optB86b-vdW on r2SCAN geometries gives Nb in solid solution in HfN (Fm3̄m) (rich limits set by the pure elements or spontaneous vacancies, ignoring other compounds) (remark: not checked against measurements) an equilibrium activation energy of diffusion as an interstitial, from its most stable site (Hf-rich) of 11.59 eV and an equilibrium activation energy of diffusion as an interstitial, from its most stable site (N-rich) of 13.25 eV.
DFT-r2SCAN gives Mn in solid solution in RuSi (Pm3̄m) (rich limits set by the pure elements or spontaneous vacancies, ignoring other compounds) (remark: not checked against measurements) an equilibrium activation energy of diffusion as an interstitial, from its most stable site (Ru-rich) of 7.12 eV and an equilibrium activation energy of diffusion as an interstitial, from its most stable site (Si-rich) of 7.37 eV.
PBEsol on r2SCAN geometries gives Nb in solid solution in Ti₅Si₃ (P6₃/mcm) (rich limits set by the pure elements or spontaneous vacancies, ignoring other compounds) (remark: not checked against measurements) an equilibrium activation energy of diffusion as an interstitial, from its most stable site (Ti-rich) of 3.29 eV and an equilibrium activation energy of diffusion as an interstitial, from its most stable site (Si-rich) of 4.63 eV.
RPBE on r2SCAN geometries predicts that dissolved Sn in MoC (P-6m2) (rich limits set by the pure elements or spontaneous vacancies, ignoring other compounds) (remark: not checked against measurements) has an equilibrium activation energy of diffusion as an interstitial, from its most stable site (Mo-rich) of 9.00 eV and an equilibrium activation energy of diffusion as an interstitial, from its most stable site (C-rich) of 9.37 eV.
DFT-r2SCAN predicts that dissolved Fe in MoP (P-6m2) (rich limits set by the pure elements or spontaneous vacancies, ignoring other compounds) (remark: not checked against measurements) has an equilibrium activation energy of diffusion as an interstitial, from its most stable site (Mo-rich) of 3.69 eV and an equilibrium activation energy of diffusion as an interstitial, from its most stable site (P-rich) of 5.10 eV.
PBEsol on r2SCAN geometries gives dissolved Nb in TaSi2 (P6222) (rich limits set by the pure elements or spontaneous vacancies, ignoring other compounds) (remark: not checked against measurements) an equilibrium activation energy of diffusion as an interstitial, from its most stable site (Ta-rich) of 6.59 eV and an equilibrium activation energy of diffusion as an interstitial, from its most stable site (Si-rich) of 8.34 eV.
optB86b-vdW on r2SCAN geometries predicts that Pd in solid solution in Nb₂N (P3̄1m) (rich limits set by the pure elements or spontaneous vacancies, ignoring other compounds) (remark: not checked against measurements; a lower, disordered structure isn't counted; this route is in doubt) has an equilibrium activation energy of diffusion as an interstitial, from its most stable site (Nb-rich) of 3.83 eV and an equilibrium activation energy of diffusion as an interstitial, from its most stable site (N-rich) of 5.41 eV.
DFT-r2SCAN predicts that Na in solid solution in Ti₂N (P4₂/mnm) (rich limits set by the pure elements or spontaneous vacancies, ignoring other compounds) (remark: not checked against measurements) has an equilibrium activation energy of diffusion as an interstitial, from its most stable site (Ti-rich) of 2.51 eV and an equilibrium activation energy of diffusion as an interstitial, from its most stable site (N-rich) of 4.71 eV.
PBEsol on r2SCAN geometries predicts that Ta in solid solution in HfB₂ (P6/mmm) (rich limits set by the pure elements or spontaneous vacancies, ignoring other compounds) (remark: not checked against measurements; may not be converged with the cell's size; this route is in doubt) has an equilibrium activation energy of diffusion as an interstitial, from its most stable site (Hf-rich) of 15.33 eV and an equilibrium activation energy of diffusion as an interstitial, from its most stable site (B-rich) of 18.56 eV.
PBEsol on r2SCAN geometries predicts that Pd in solid solution in Ta (Im3̄m) (remark: the same calculation in r2SCAN missed its lab check) has an equilibrium activation energy of diffusion as an interstitial, from its most stable site of 4.51 eV.
optB86b-vdW on r2SCAN geometries predicts that Ir in solid solution in TiB₂ (P6/mmm) (rich limits set by the pure elements or spontaneous vacancies, ignoring other compounds) (remark: not checked against measurements; may not be converged with the cell's size; this route is in doubt) has an equilibrium activation energy of diffusion as an interstitial, from its most stable site (Ti-rich) of 6.90 eV and an equilibrium activation energy of diffusion as an interstitial, from its most stable site (B-rich) of 9.80 eV.
PBEsol on r2SCAN geometries predicts that Be in solid solution in Ta₂C (P3̄m1) (rich limits set by the pure elements or spontaneous vacancies, ignoring other compounds) (remark: not checked against measurements) has an equilibrium activation energy of diffusion as an interstitial, from its most stable site (Ta-rich) of 3.41 eV and an equilibrium activation energy of diffusion as an interstitial, from its most stable site (C-rich) of 3.33 eV.